Computed values

Task: estimate the r2SCAN+SOC result for Ba2Pt3CuGe4 (barium platinum copper germanide) (P-4m2).
Answer: density of states within about 0.4 eV of the Fermi level 0.483 states/eV per atom

Q: What does SOGGA give for a neutral vacancy on the Rh sublattice (V_Rh) in Y2Rh3Si (yttrium rhodium silicide) (P63/mmc) (36-atom cell)?
A: The density of states within about 0.4 eV of the Fermi level is 0.537 states/eV per atom.

Q: What does TM give for Ti5Nb3CN7 (Cm)?
A: The density of states within about 0.4 eV of the Fermi level is 0.410 states/eV per atom.

Q: What does MS-B86bl give for a neutral Si vacancy (site 4 of 4) in NbW3Si8 (P4/mmm) (48-atom cell)?
A: The density of states within about 0.4 eV of the Fermi level is 0.292 states/eV per atom.

Task: estimate the DFT-r2SCAN result for Ta2Ni2GeSi (Pmc21).
Answer: density of states within about 0.4 eV of the Fermi level 0.534 states/eV per atom

Task: estimate the mBEEF result for intermetallic Sc6InAl5 (Immm).
Answer: density of states within about 0.4 eV of the Fermi level 0.485 states/eV per atom

Q: What does DFT-PBEsol give for Hg incorporated on the Al sublattice (Hg_Al) (site 1 of 5) in TiAl3 (titanium trialuminide) (I4/mmm) (4.17% Hg)?
A: The density of states within about 0.4 eV of the Fermi level is 0.420 states/eV per atom.

Task: estimate the AM05 result for Hf4Co7Ge6 (hafnium cobalt germanide) (Im-3m).
Answer: density of states within about 0.4 eV of the Fermi level 0.523 states/eV per atom

Q: What does vdW-DF-cx give for Y4BiAsTe2 (P2/m)?
A: The density of states within about 0.4 eV of the Fermi level is 0.399 states/eV per atom.

Q: What does DFT (LDA) give for Au incorporated on the Ir sublattice (Au_Ir) in D019 WIr3 (1 in 18)?
A: The density of states within about 0.4 eV of the Fermi level is 0.615 states/eV per atom.

Q: What does DFT-HSE06 give for a neutral Co-on-Al antisite (next to 4 Al, 2 Co and 6 Nb) in NbCoAl (Amm2) (36-atom cell)?
A: The density of states within about 0.4 eV of the Fermi level is 0.683 states/eV per atom.

Q: What does OFR2 give for Ag incorporated on the Rh sublattice (Ag_Rh) in intermetallic RhPdZnAl (P4mm) (1 in 8)?
A: The density of states within about 0.4 eV of the Fermi level is 0.369 states/eV per atom.